{"compound": "La9Ni5O19", "space_group": "No. 42", "method": "r2SCAN", "formation energy from the elements [eV per atom]": -2.84}
{"compound": "MgVO3", "space_group": "No. 2", "method": "r2SCAN+U", "calculated minimum direct band gap [eV]": 1.58}
{"compound": "Ti3GeO8", "space_group": "C222", "method": "HSEsol", "formation energy from the elements [eV per atom]": -2.90}
{"compound": "AuBe5-type ZrNi5", "space_group": "F-43m", "system": "(100) surface", "method": "r2SCAN", "work function Φ [eV]": 4.70}
{"compound": "Pd2AgBi", "space_group": "No. 51", "method": "r2SCAN+rVV10", "magnetic moment per atom [μ_B/atom]": 0.00}
{"compound": "AgCuS", "space_group": "Pnma", "system": "neutral Cu vacancy", "method": "r2SCAN", "total magnetic moment difference (cell with one vacancy minus perfect cell) [μB]": 0.00}
{"compound": "TiNb6Mo3", "space_group": "No. 11", "system": "(10-2) face", "method": "the study of adsorption in HSE06+D4 (starting from r2SCAN's structures)", "hydrogen adsorption energy E_ads at the HSE06-D4 level [eV]": -1.19}
{"compound": "double perovskite lanthanum zinc titanate", "system": "neutral titanium-site vacancy (V_Ti)", "method": "r2SCAN", "total magnetic moment difference (cell with one vacancy minus perfect cell) [μB]": 0.00}
{"compound": "Cd2Pb2As3N", "space_group": "C2", "method": "r2SCAN+rVV10", "magnetic moment per atom [μ_B/atom]": 0.00}
{"compound": "GeAs2Te4", "space_group": "No. 166", "method": "an optimally tuned hybrid (PBE-based)", "tuned short-range exact-exchange admixture [%]": 20.5, "second central moment of the Wannier function used in the tuning procedure [Å²]": 4.60}
{"compound": "Fe13Ti7O30", "space_group": "No. 1", "method": "r2SCAN+U", "largest atomic magnetic moment [μB]": 3.92, "saturation magnetisation μ_0M_s [T]": 0.27, "FM stabilisation energy against the most favourable competing order [meV per magnetic atom]": -100}
{"compound": "MgHgTe2", "space_group": "No. 160", "method": "HSEsol", "cell volume per atom [Å³ per atom]": 33.5}
{"compound": "SrHgS2", "space_group": "No. 166", "method": "a fit to the RPA's screening (on r2SCAN's bands)", "screening parameter [Å⁻¹]": 1.16}
{"compound": "C14 YMg2", "space_group": "No. 194", "system": "(10-12) face", "method": "r2SCAN", "surface formation energy [J/m²]": 1.04}
{"compound": "Pd2Te3", "space_group": "R-3m", "system": "(0001) surface", "method": "r2SCAN", "work function Φ [eV]": 4.82}
{"compound": "La3Pd2Cu9", "space_group": "No. 71", "method": "r2SCAN", "bulk elastic modulus [GPa]": 97}